1. amorphous indium gallium zinc oxide with an atomic ratio of In:Ga:Zn = 3:2:1, Ga atom (bonded to 4 O; 3.88 Å from the defect) at interstitial H (charge -1; as H on metal; nearest metals In at 1.8 Å, In at 2.2 Å, Zn at 2.8 Å, In at 3.2 Å and Ga at 3.4 Å): LAK on r²SCAN geometries (remark: such values missed their lab check; a learned potential made the glass; usually not the lowest form at this charge) gallium-71 quadrupolar coupling C_Q -16.0 MHz
2. WSe2, recoiling Se atom, 2H polytype, bonded to 3 W, 150-atom cell at 0 K, at r2SCAN+rVV10's lattice, kicked about 3° off the line of one of its bonds, towards that neighbour, 3° from pointing at a bonded neighbour, 46° from the c axis, on a line that passes 0.1 Å from the W atom 2.5 Å ahead: r²SCAN molecular dynamics (remark: not checked against measurements; from the kinematics of one head-on collision with a free atom) minimum incident H ion energy to transfer the threshold displacement energy (any surviving defect) 687 eV, minimum incident He ion energy to transfer the threshold displacement energy (any surviving defect) 186 eV, minimum incident B ion energy to transfer the threshold displacement energy (any surviving defect) 80.7 eV, minimum incident F ion energy to transfer the threshold displacement energy (any surviving defect) 54.7 eV, minimum incident Ar ion energy to transfer the threshold displacement energy (any surviving defect) 38.3 eV, minimum incident As ion energy to transfer the threshold displacement energy (any surviving defect) 34.2 eV
3. Rh (Fm$\bar{3}$m), S randomly substituted for Rh, 2.9 per 100 lattice sites, atoms at rest, averaged over directions: r²SCAN + Kubo-Greenwood on PBEsol geometries (remark: not fully relaxed) residual resistivity ρ$_{0}$ 12.2 μΩ-cm, ρ$_{res}$/c (c = defect concentration) 4.2 μΩ cm per % of sites
4. amorphous indium gallium zinc oxide with an atomic ratio of In:Ga:Zn = 1:4:1, O atom (bonded to 1 In and 2 Ga; 3.62 Å from the defect) at interstitial H (charge +1; as a hydroxyl; nearest metals Ga at 2.4 Å, Ga at 2.6 Å, In at 2.6 Å, Zn at 2.8 Å and In at 3.3 Å): r2SCAN (remark: such values missed their lab check; a learned potential made the glass; includes a lasting rearrangement of the glass) electric quadrupole coupling constant C_Q of the O-17 nucleus 5.26 MHz, electric field gradient asymmetry parameter 0.34
5. clean m-HfO$_{2}$(001), surface Hf atom (bonded to 6 O; 0.9 Å below the adsorbate-free surface's top heavy atom) beside reacted SiF4 (split into F3Si (on Hf and O) and F (on Hf)), coverage 0.95 per nm²: PBEsol ΔSCF on r²SCAN+rVV10 geometries (remark: its lab check passed, but had no case like this; the surface is metastable, as it has a lower form; its calibration, in a metal, may not carry over; other products may be lower; less sure for a transition metal in a compound) Hf 4f7/2 binding energy (referenced to the vacuum level of the adsorbate-free surface, calibrated to one measured line) 21.79 eV
6. H$_{2}$SO$_{4}$-promoted Si–N hydrolysis of the silicon nitride model cluster SiF$_{3}$-NHSiH$_{3}$ in water, 3 further explicit waters, etchant at 1 mol/L, its parts already together, associative path: PBE0-D3(BJ)/SMD//B3LYP-D4 (remark: this method missed its lab check; no saddle was found, so a constrained structure stands in for it) G$_{rel}$ of the 5th TS (Si-N bond scission, T = 25 °C, referenced to separated reactants) 16.2 kJ mol⁻¹
7. Me-amd adsorbed on Si-terminated NiSi2(111) precovered with 15.6 Ni per nm², 1.15 nm² cell, Me-amd: N,N'-dimethylacetamidinate: rev-vdW-DF2 (remark: this method missed its lab check on clean surfaces) formation energy (gas-phase references: CH$_{4}$, NH$_{3}$, H$_{2}$) 3.01 eV, change in E$_{ads}$ with respect to the pristine surface (positive = less strongly bound) -0.03 eV
8. bare hexagonal La2O3(0001), C atom (in C4F3; bonded to C and F, and to O of the surface; C-C 1.34 Å, C-F 1.36 Å, C-surface O 1.26 Å) of reacted hexafluorobutadiene (split into 3 × F (on La) and C4F3 (on La and O)), coverage 0.83 per nm²: r²SCAN+rVV10 (remark: other products may be lower) vertical offset Δz from the highest non-H atom of the pre-adsorption surface 2.1 Å
9. Ru(EtCp)2 adsorbed on bare In0.5Ga0.5As(110), coverage 0.51 per nm², intact: r²SCAN+rVV10 (remark: the alloy is an ordered stand-in) shortest C_ads–In_surf bond distance 2.70 Å, largest C-C bond length change upon adsorption 0.021 Å, largest Δd(Ru-C) on adsorption -0.017 Å
10. gaseous Cu(acac)(PF3), name: (acetylacetonato)(trifluorophosphine)copper: G0W0@ωB97X-D3(BJ)//ωB97X-D3(BJ) (remark: not checked against measurements) E$_{B}$ of occupied level 1 (numbered from the HOMO, degenerate levels grouped) 8.5 eV, E$_{B}$ of occupied level 2 (numbered from the HOMO, degenerate levels grouped) 8.6 eV, E$_{B}$ of occupied level 3 (numbered from the HOMO, degenerate levels grouped) 9.6 eV, E$_{B}$ of occupied level 4 (numbered from the HOMO, degenerate levels grouped) 10.1 eV, E$_{B}$ of occupied level 5 (numbered from the HOMO, degenerate levels grouped) 10.2 eV, E$_{B}$ of occupied level 6 (numbered from the HOMO, degenerate levels grouped) 10.5 eV
11. hydroxylated α-cristobalite SiO$_{2}$(101) (single silanols, 4.9 OH/nm²), band of the O-H stretch of OH bonded to Hf and Si (one mode per cell) at the reacting site after the step Hf-O-H* + SiMe3(NMe2) → Hf-O-SiMe3* + HNMe2 (earlier: HfCl4 binds at O-H and loses Cl as HCl, then H2O replaces the grafted group's Cl with OH, releasing HCl (three times)), 1.6 nm² cell: r²SCAN+rVV10 (remark: not checked against measurements; the product may have lower forms) out-of-plane IR intensity per cell 11 km/mol
12. S$_{2}$W, primary S recoil, 2H polytype, bonded to 3 W, 150-atom cell at 0 K, at r2SCAN+rVV10's lattice, kicked about 3° off [10-10], 65° from pointing at a bonded neighbour, on a line that passes 1.4 Å from the W atom 3.7 Å ahead, one trajectory after a recoil of 24.8 eV: r²SCAN molecular dynamics number of sulfur vacancies remaining 1, number of tungsten vacancies remaining 0.00, total number of atoms left in interstitial, off-lattice or antisite positions 1, number of atoms relocated to another lattice site of their own species 0.00, final PKA displacement 5.5 Å
13. reaction MoCp(CO)2(NO)* → Mo(CO)2(NO)* + (Cp)* on Mo(110) precovered with 11.4 O per nm², 1.75 nm² cell: rev-vdW-DF2 (remark: the layer has a lower arrangement that the search missed; the layer rearranges into a higher form than its reference, and a lower one may exist) breaking Mo-C bond distance at the TS 3.46 Å, magnitude of the imaginary vibrational wavenumber at the saddle point, slab kept rigid 64 1/cm, net Bader charge of the adsorbate at the transition state -1.23 e, ZPVE correction to the forward barrier height -0.05 eV
14. self-diffusion along the Σ9 (114) symmetric [1$\bar{1}$0] tilt boundary of an fcc Au bicrystal: PBEsol (remark: the same calculation in r2SCAN missed its lab check) V_Au formation energy 0.56 eV, E^f$_{SIA}$ (Au) 1.51 eV
15. amorphous indium zinc oxide with an atomic In:Zn ratio of 1:1, In atom (with a share of the trapped electrons; neighbours O at 2.13, 2.14, 2.15 and 2.45 Å; nearest metal Zn at 2.76 Å; 1.9 Å from the defect) at an O vacancy (charge 0; the missing O was bonded to 1 In and 2 Zn; nearest metals Zn at 1.4 Å, Zn at 1.7 Å, In at 1.9 Å, Zn at 3.4 Å and Zn at 3.5 Å): r²SCAN ΔSCF (remark: not checked against measurements; a learned potential made the glass) ΔE$_{B}$(In 3d) with respect to the pristine-film In average 0.08 eV
16. amorphous indium gallium zinc oxide with an atomic ratio of In:Ga:Zn = 3:1:2, Zn atom (bonded to 4 O; 2.50 Å from the defect) at an O vacancy holding two H (charge +2; as one H on metal and a hydroxyl; the missing O was bonded to 1 In and 2 Zn; nearest metals Zn at 1.9 Å, Zn at 2.0 Å, In at 2.1 Å, In at 3.3 Å and Ga at 3.4 Å): LAK on r²SCAN geometries (remark: such values missed their lab check; a learned potential made the glass) QCC C_Q for Zn-67 18.8 MHz